DFT results

AgRbO (space group I4/mmm), -1.5% isotropic strain within the (100) plane; r2SCAN (remark: doubtful); hole mass (harmonic mean over directions) 4.152 m_e
Ba3GeSe4 (space group P4/mmm); PBEsol; hole mass (harmonic mean over directions) 0.514 m_e; shear modulus (Hill average) 22.97 GPa; Young's modulus (Hill average) 58.38 GPa; elastic constant C11 73.66 GPa; elastic constant C12 41.54 GPa
GaInO3 (space group R-3), P = 16 GPa; LDA; hole mass (harmonic mean over directions) 2.288 m_e
AlCu2ScO4 (space group C2/m), +1.5% isotropic strain within the (001) plane; PBEsol (remark: doubtful); hole mass (harmonic mean over directions) 2.931 m_e; energy relative to the unstrained cell 4.727 meV/atom